[r2SCAN] Ca3In2Si3O12 garnet: formation energy from the elements = -2.94 eV/atom
[an independent-particle absorption spectrum (r²SCAN, shifted to HSE06's gap)] Ta2Ni3S8 in Pbam (remark: by direct transitions alone, 0.16 eV above the indirect gap): photon energy at which the absorption coefficient reaches 1 μm⁻¹ = 1.25 eV
[r²SCAN+rVV10] damaraite (Pb3O2(OH)Cl): volumetric mass density = 7.82 g/cm³, ΔE vs. competing phases = -13 meV per atom, energy of cohesion = 4.00 eV/atom
[DD-r²SCANH with spin-orbit coupling] α-LaS2 in P21/c: energy by which the lowest direct gap exceeds the band gap with the DD-r2SCANH functional = 0.54 eV
[r2SCAN] Cs3CdH4F in I4/mcm: volumetric mass density = 4.18 g/cm³, ΔE vs. competing phases = -5 meV per atom, energy of cohesion = 2.33 eV/atom
[r²SCAN+rVV10] Hg3Ge in R-3m: magnetic moment per atom = 0.00 μB/atom
[r²SCAN+rVV10] CsSnCl3 in R3m: frequency of the softest optical mode at the Brillouin-zone center = 30 cm⁻¹, ω_max(Γ) with LO–TO splitting = 240 cm⁻¹, average frequency of the IR-active modes = 57 cm⁻¹
[a calculation of effective masses (r²SCAN on HSE06's structure, without spin-orbit coupling)] Mg2GeO4 in Imma: average hole effective mass = 4.09 m0, m*_DOS,e = 0.34 m0, effective electron mass mn* in the direction of lowest mass = 0.32 m0, heaviest principal electron mass = 0.37 m0, interband spacing to the next-higher band at the electron band edge = 1.66 eV, hole density-of-states effective mass = 7.41 m0
[G0W0 with the Bethe-Salpeter equation (from r²SCAN)] Li2ThN2 in P-3m1: lowest G₀W₀-BSE excitation energy at Q = 0 = 3.46 eV, calculated binding energy of the exciton associated with the optical gap = 0.22 eV
[PET-MAD, harmonic (on a structure that the potential relaxed and DFT didn't)] Mg2NF in R-3m: frequency of the softest zone-centre optic mode with a machine-learning interatomic potential (negative when imaginary) = 62 cm⁻¹, highest Γ-point phonon frequency without LO-TO splitting (machine-learning potential) = 567 cm⁻¹, minimum phonon frequency over cell-doubling q-points with a machine-learned interatomic potential (negative values denote imaginary frequencies) = 61 cm⁻¹, largest imaginary phonon frequency from a machine-learning potential (given as negative, 0 if none) = 0 cm⁻¹, maximum phonon frequency (machine-learning potential) = 728 cm⁻¹, first moment of the normalised phonon DOS from a machine-learned potential = 339 cm⁻¹
[r2SCAN] CaZnGe2O6 in R3: formation energy from the elements = -2.12 eV/atom
[r2SCAN] WSi2N4 in P63/mmc: magnetic moment per atom = 0.00 μB/atom
[r2SCAN] Mg3Zn in I4/mmm: formation energy from the elements = 0.00 eV/atom
[r2SCAN] RbClF in I4/mmm: formation energy from the elements = -2.00 eV/atom
[r²SCAN with spin-orbit coupling] BaMgPb in P4/nmm: E_inv (r2SCAN, negative for inverted bands) = -0.12 eV
[linear response in r²SCAN] BaPtSb in P-6m2: EPC constant λ calculated with r2SCAN = 0.67
[PBEsol] RuOsAl2 in Fm-3m: volumetric mass density = 10.78 g/cm³, N(EF) = 0.70 per eV per atom
[r2SCAN] M-YNbO4: largest principal effective mass of holes = 7.11 m0, splitting between the top two valence bands at the VBM = 0.32 eV, closest approach in energy of the next band to the lowest conduction band in the vicinity of the CBM = 0.00 eV, minimum splitting between the top two valence bands near the VBM = 0.10 eV, electron Fermi surface complexity factor = 2.7
[HSE06] NiPtP4 in P21/c: calculated band gap = 0.26 eV
[HSE06] wurtzite LiCl: calculated band gap = 7.35 eV [observed: LiCl (NaCl structure, Fm-3m): band gap 9.5 eV (approximate value)]
[r²SCAN+rVV10] MnSbO4 in Cmmm: magnetic moment per atom = 0.00 μB/atom
[r2SCAN] Ta3Ir3ZnSb2 in Imm2: magnetic moment per atom = 0.00 μB/atom
[HSE06 with spin-orbit coupling] CuGaSi2P4 in Pmn21: calculated band gap = 1.17 eV
[r2SCAN] LiNb2O4H in R-3m: average electron effective mass = 1.76 m0